{"compound": "NiPRh", "space_group": "#189", "system": "crystal structure from r2SCAN", "method": "LAK + Boltzmann transport with a constant mean free path", "remark": "the same calculation in r2SCAN missed its lab check; the mean Hall coefficient's sign depends on the scattering that is assumed", "ordinary low-field Hall coefficient R_H for B ∥ a at 295 K (negative for electrons) [×10⁻¹⁰ m³/C]": 5.93, "weak-field ordinary Hall constant at 295 K for a c-axis field (positive if hole-like) [×10⁻¹⁰ m³/C]": 1.58, "ordinary ⟨R_H⟩ (295 K, B → 0, orientation average) [×10⁻¹⁰ m³/C]": 4.48}
{"compound": "Al at the Σ9 (221)[1-10] symmetric tilt grain boundary in fcc Ir", "system": "substituting for Ir, 4.51 solute atoms per nm²", "method": "PBEsol with spin–orbit coupling + Landauer transport", "remark": "the same calculation in r2SCAN missed its lab check on pure metals' clean boundaries; may not be converged", "solute-induced increase in specific grain boundary resistance [fΩ m²]": 0.301, "area-specific resistance [fΩ m²]": 0.973, "average probability of electron reflection [%]": 64.6, "ballistic Landauer conductance per unit area [×10¹⁵ S/m²]": 0.6638}
{"compound": "HF adsorbed on H-terminated 4H-SiC(000-1), with one H on each top C atom", "system": "associative (non-dissociative) adsorption at 1.02 nm⁻²", "method": "RPBE-D3//r2SCAN+rVV10", "remark": "not checked against measurements", "adsorption energy E_ads (negative = exothermic) [eV]": -0.19}
{"compound": "FeSi-type RuSi", "space_group": "P213", "system": "H on Si's site, in the growth that favours it most, with chemical potentials relative to the elements of -0.71 eV for H and -1.32 eV for Si", "method": "r2SCAN with HSE06 band edges", "remark": "an unsure finite-size correction; not checked against measurements", "E_form at the VBM (q = -2) [eV]": 2.77, "E_form at the VBM (q = -3) [eV]": 3.29, "ΔH_f (E_F = E_VBM + E_g/2) [eV]": 2.03}
{"compound": "freestanding (111) film of cubic-phase CeO2 (fluorite, space group Fm-3m) with a thickness of 5 cation layers", "system": "NH3 adsorbed on both faces, 1 per 51 Å² on each", "method": "r2SCAN+rVV10", "remark": "the same calculation in HSE06 missed its lab check; sensitive to the arrangement of H; the k-mesh can miss a band edge", "ionization energy (IE) from the bulk VBM to the mean vacuum level of the two faces [eV]": 5.44}
{"compound": "undercoordinated C atom with three Si neighbours near the interface of 4H-SiC/SiO2 on the polar faces of the 4H-SiC", "system": "0.8 Å into the 4H-SiC from interface 2, the C face, (000-1), of 4H-SiC against SiO2, total charge 0, reaction: C-F + H2O → C-OH + HF", "method": "HISS", "remark": "one path at one site in one model; the reactants have a lower arrangement; not checked against measurements", "E_a (forward) [eV]": 3.75, "E_FS − E_IS [eV]": -0.17}
{"compound": "wurtzite ZnO, 180° domain wall, (31-40) wall plane", "system": "IDB* wall with one kink per 3.5 unit cells, moving by kink propagation, -1% biaxial strain in the basal plane", "method": "r2SCAN+rVV10", "remark": "this method missed its lab check", "expansion across the domain wall [pm]": 8}
{"compound": "silylation channel of the gas-phase SiH3N(CH3)2 + SiH4 reaction leading to Si2H6 + HN(CH3)2", "method": "transition-state theory with Eckart tunneling on PBE0-D3(BJ)//ωB97X-D3(BJ)", "remark": "not checked against measurements", "log10 rate constant (cm3 molecule-1 s-1, 100 °C, high-P limit)": -34.4, "log10 rate constant (cm3 molecule-1 s-1, 200 °C, high-P limit)": -29.8, "log10 rate constant (cm3 molecule-1 s-1, 300 °C, high-P limit)": -26.7, "log10 rate constant (cm3 molecule-1 s-1, 400 °C, high-P limit)": -24.6}
{"compound": "reaction SiBr* → Br* + Si* on Mo/Si-terminated tetragonal MoSi2(110)", "method": "r2SCAN+rVV10//rev-vdW-DF2", "remark": "the same calculation in rev-vdW-DF2 missed its lab check", "intrinsic activation energy of the surface step, from the adsorbed reactant [eV]": 0.08}
{"compound": "baddeleyite-type HfO2", "system": "W at an interstitial site (W_i), charge -1, spin 1/2, about C1 symmetry, nucleus: O with 3 Hf at 2.13 to 2.21 Å and 1 W at 2.14 Å, 2.14 Å from the atom with the most spin", "method": "PBEsol on HSE06 geometries", "isotropic hyperfine parameter a for ¹⁷O [MHz]": 0.43, "A_dip(¹⁷O) (A∥ = A_iso + 2A_dip) [MHz]": -3.86, "spin-up minus spin-down electron count in the atom's Voronoi cell [electrons]": 0.038}
{"compound": "W_5 on single-layer MoSe2", "system": "minimum-energy configuration found, non-reacted with the surface", "method": "r2SCAN+rVV10", "remark": "this method missed its lab check", "E_f/atom, referenced to the bulk metal [eV]": 3.73, "binding energy per atom relative to free atoms (positive = bound) [eV]": 4.62}
{"compound": "5L WSe2 (AbA CaC AcA CbC BcB)", "system": "stacking listed bottom to top, anions in uppercase", "method": "optB86b-vdW", "remark": "not checked against measurements", "lattice constant (fixed at the monolayer value) [angstrom]": 3.297, "per-interface interlayer cohesive energy [meV Å⁻²]": 25.13, "potential step (top vacuum minus bottom vacuum) [mV]": -0.1, "out-of-plane 2D polarisation (positive upwards) [pC/m]": -0.001}
{"compound": "amorphous phase of In-Ga-Zn-O with 2:2:1 cation stoichiometry", "system": "O atom (neighbours Ga at 1.89 Å (which has 4 O), In at 2.12 Å (6 O), In at 2.31 Å (5 O)), pristine structure from quench run 1, 1 eV line broadening, absolute energy scale set by the measured peak of ZnO", "method": "r2SCAN with half a core hole", "remark": "not checked against measurements; a learned potential made the glass", "cross section at the 1st of 2 maxima in the O K-edge NEXAFS spectrum [Mb]": 1.31, "O K-edge XANES peak height (absolute cross section, 2nd of 2 peaks) [Mb]": 1.13}
{"compound": "gaseous SiH3(NCO)⁺", "system": "doublet, cation of: (isocyanato)silane", "method": "ωB97X-D3(BJ)", "stockholder (Hirshfeld) charge on Si [e]": 0.57, "least positive Hirshfeld partial charge among the hydrogen atoms [e]": 0.00, "most positive Hirshfeld charge on a single H atom [e]": 0.02, "Hirshfeld charge on the isocyanato ligand [e]": 0.41, "Hirshfeld N_α − N_β for the Si atom": 0.06, "lowest Hirshfeld spin population on a single H atom": 0.01}
{"compound": "HgPbSr", "space_group": "#186", "system": "crystal structure from r2SCAN", "method": "hybrid DFT (HSE06)", "G/A (ballistic) across (0001) [×10¹⁵ S/m²]": 0.0715, "G/A (ballistic) across (10-10) [×10¹⁵ S/m²]": 0.0834, "G/A (ballistic) across (11-20) [×10¹⁵ S/m²]": 0.0831, "G/A (ballistic) across (10-11) [×10¹⁵ S/m²]": 0.0811}
{"compound": "the reaction TiH(N(CH3)2)2Cl* + H* → Ti(N(CH3)2)2Cl* + H2* on Al-terminated Al3Ti(110)", "method": "harmonic transition-state theory on optB88-vdW//rev-vdW-DF2", "remark": "the same calculation in rev-vdW-DF2 missed its lab check on barriers; the saddle is only one stage's, and another may be higher; DFT didn't follow the whole path", "log₁₀(k_1/s⁻¹), forward step, per site with θ = 1 for each adsorbed reactant, T = 200 °C": 4.4, "log₁₀(k_1/s⁻¹), forward step, per site with θ = 1 for each adsorbed reactant, T = 300 °C": 5.9, "log₁₀(k_1/s⁻¹), forward step, per site with θ = 1 for each adsorbed reactant, T = 400 °C": 7.0, "log10 of the backward rate constant in site⁻¹ s⁻¹ at 300 °C and unit coverages": 5.4}
{"compound": "Al0.67Sc0.33N in the flat-layer P6_3/mmc-type hexagonal structure (planarity imposed), 8.33% of cation sites occupied by Y", "system": "in-plane cell vectors of the wurtzite phase's (0001) plane scaled by 0% biaxial strain, one special quasi-random Al28Sc16Y4N48 cell", "method": "r2SCAN+rVV10", "Bader charge of Al (average) [e]": 2.51, "Bader charge of Sc (average) [e]": 1.85, "Bader charge of Y (average) [e]": 1.92, "Bader charge of N (average) [e]": -2.24}
{"compound": "aqueous cleavage of the Si-Si bond of Si(OH)-Si at a corner of a ten-atom cage cut from silicon and capped with H, as on a (111) face (a cluster model of silicon) by water", "system": "extra explicit H2O: 3, medium: pure water, mechanism: associative", "method": "PBE0-D3(BJ)/SMD//B3LYP-D4", "remark": "this method missed its lab check", "Gibbs free energy barrier at 25 °C (largest rise from the reactants or any preceding minimum) [kJ mol⁻¹]": 102.5, "log₁₀(k_TST/s⁻¹) per bond (pure H₂O, 25 °C)": -5.2}
{"compound": "diamond cubic Si", "space_group": "#227", "system": "substitutional Cl dopant (ClSi), μ_tot(q = +1) = 0 μB, μ_tot(q = 0) = 1 μB", "method": "HISS", "remark": "the spin is unsure; may be a broken-symmetry spin state; such values missed their lab check", "Franck–Condon relaxation energy in charge state +1 after a vertical transition from charge state 0 [eV]": 0.29, "Huang–Rhys factor in charge state +1, starting from the geometry of charge state 0": 13, "effective phonon energy ħΩ in charge state +1, along the +1/0 configuration coordinate [meV]": 22, "Franck–Condon relaxation energy in charge state 0 after a vertical transition from charge state +1 [eV]": 0.21, "Huang–Rhys factor in charge state 0, starting from the geometry of charge state +1": 11, "effective phonon energy ħΩ in charge state 0, along the +1/0 configuration coordinate [meV]": 19}
{"compound": "HfO4Zr", "space_group": "#7", "system": "In at an interstitial site (In_i), atomically ordered alloy, minimum-energy site along the migration pathway", "method": "hybrid DFT (HSE06)", "remark": "a rival form or path lies close; not checked against measurements", "lowest of the three principal elastic dipole components, charge +1, Fermi level pinned to the VBM (positive = lattice dilation) [eV]": 20.2, "middle principal elastic dipole moment at charge +1, Fermi level at VBM (sign convention: positive expands the crystal) [eV]": 28.7, "largest principal value of the elastic dipole tensor in charge state +1 with the Fermi level at the VBM (positive for lattice expansion) [eV]": 33.8}
{"compound": "interstitial F in amorphous In-Ga-Zn oxide (In:Ga:Zn = 1:3:6)", "system": "at a site where it rests at charge -1 as a fluoride ion, with F bonded to Zn at 1.98 Å, Zn at 1.98 Å, Fermi level at the conduction band minimum, against ½F2", "method": "HISS", "remark": "a learned potential made the glass; not checked against measurements; one site in one model", "E_form, charge state -1 [eV]": -3.83}
{"compound": "transition state 2 for aqueous-phase rupture of the Si–N bond by H₂O with H3PO4 assistance in a Si(OH)3-NHCH3 cluster representing SiCN", "system": "3 further explicit waters, etchant at 1 mol/L, associative path; at this point: H transfer", "method": "ωB97M-V/SMD//B3LYP-D4", "Wiberg bond order between the central Si and the leaving N": 0.43, "IAO charge on the central Si atom [e]": 1.86, "partial charge on the leaving nitrogen from intrinsic atomic orbital analysis [e]": -0.61}
{"compound": "amorphous phase of In-Ga-Zn-O with 2:1:1 cation stoichiometry", "system": "Zn atom (bonded to 4 O; 3.19 Å from the defect) at an O vacancy holding one H (charge -1; as H on metal; the missing O was bonded to 2 In and 1 Ga; nearest metals In at 1.9 Å, Ga at 2.1 Å, In at 2.3 Å, Zn at 2.7 Å and Zn at 3.2 Å)", "method": "LAK on r2SCAN geometries", "remark": "such values missed their lab check; a learned potential made the glass; it may ionize in a larger cell; metals trap two of the electrons, and in HSE06 such forms are almost never as stable as charge +1", "QCC C_Q for Zn-67 [MHz]": 33.2}
{"compound": "reaction Ti(N(CH3)2)* → Ti* + N(CH3)2* on Al-terminated γ-TiAl(110)", "method": "rev-vdW-DF2", "remark": "this method puts whole depositions too far uphill", "reaction energy relative to isolated adsorbed species, without coadsorbate interactions [eV]": 0.59}
{"compound": "amorphous In-Ga-Zn oxide (In:Ga:Zn = 4:1:1)", "system": "In atom (bonded to 6 O; 2.87 Å from the defect) at interstitial H (charge +1; as a hydroxyl; nearest metals In at 2.7 Å, Ga at 2.7 Å, In at 2.7 Å, In at 2.8 Å and In at 2.9 Å)", "method": "DFT (r2SCAN)", "remark": "not checked against measurements; a learned potential made the glass; without the cell's charged background, about 0.2 eV higher per unit of positive charge; with the core hole its sign may differ", "initial-state contribution to the In 1s binding energy shift from the average over In atoms in the defect-free film [eV]": 0.00, "In 1s BE shift (initial state only, same atom, defective minus pristine) [eV]": 0.14}
{"compound": "bimolecular surface step on Al/Ni-terminated NiAl(110) that takes Ni(tmeda)Cl2* + Al(CH3)3* to Ni(tmeda)Cl* + Al(CH3)3Cl*", "system": "tmeda: tetramethylethylenediamine", "method": "rev-vdW-DF2", "remark": "this method missed its lab check; close to its periodic image, so may depend on the cell's size; the path may rise further; only an estimate, as no saddle converged; further bonds break past the saddle", "activation barrier with respect to the separately adsorbed reactants [eV]": 0.28}
{"compound": "Sn(OMe)4 adsorbed on hydroxylated α-Al2O3(0001), with 15.3 bridging OH per nm²", "system": "associative (non-dissociative) adsorption at 0.73 nm⁻²", "method": "r2SCAN+rVV10", "min. d(Sn–O), adsorbate Sn to surface O [angstrom]": 2.08, "shortest O-H···O hydrogen bond length, from surface H to acceptor O [angstrom]": 1.75, "largest adsorption-induced change in Sn-O bond length [angstrom]": 0.079}
{"compound": "CH3N* → CH3* + N* on the Si-terminated CoSi2(111) surface", "method": "r2SCAN+rVV10//rev-vdW-DF2", "remark": "the same calculation in rev-vdW-DF2 missed its lab check; the surface itself rearranges", "intrinsic activation energy of the surface step, from the adsorbed reactant [eV]": 2.32}
{"compound": "Cu at the bcc Mo Σ19 (116)[1-10] symmetric tilt boundary", "system": "energetically preferred interstitial position, 0.61 nm² of boundary area per solute atom", "method": "DFT (r2SCAN)", "remark": "this method missed its lab check", "segregation energy relative to a substitutional site in bulk Mo (negative = favorable segregation) [eV]": -0.81}
{"compound": "transition state of the gas-phase protolysis WH2Cp2 + HCOOH → WH2(HCOO)Cp + CpH", "system": "S = 0 pathway", "method": "ωB97X-D3(BJ)", "W-C distance (breaking bond) [angstrom]": 2.19, "Mayer bond order for the W-C bond being cleaved": 2.52, "H-O distance (breaking bond) [angstrom]": 1.96, "Mayer bond order for the H-O bond being cleaved": 0.00, "d(W–O) of the forming bond [angstrom]": 2.95, "Mayer bond order between the bond-forming W and O atoms": 0.23}
{"compound": "bare C54-TiSi2(001)", "system": "C atom (bonded to H, C and S, and to Si of the surface; one of 2 alike) of intact adsorbed thiophene, coverage 0.64 per nm²", "method": "r2SCAN+rVV10", "remark": "the thin slab distorts; the surface is metastable, as it has a lower form", "length of the C–H bond [angstrom]": 1.09, "bonded C–C distance [angstrom]": 1.49, "length of the C–S bond [angstrom]": 1.84, "carbon–silicon bond distance to the surface [angstrom]": 1.95, "vertical position with respect to the top non-H surface atom prior to adsorption [angstrom]": 2.1}
{"compound": "polar orthorhombic (Pca21) Hf0.5Zr0.5O2 with Sc on 6.25% of the cation sites and compensating vacancies on 1.56% of the O sites", "system": "(001) film at -3% biaxial strain, one quasi-random Hf15Zr15Sc2O63 cell, uniform polarization reversal with the polar and spacer layers swapping roles", "method": "r2SCAN+rVV10", "transition-state volume per cation [Å³]": 32.11, "theoretical bandgap energy (at the transition state) [eV]": 4.23}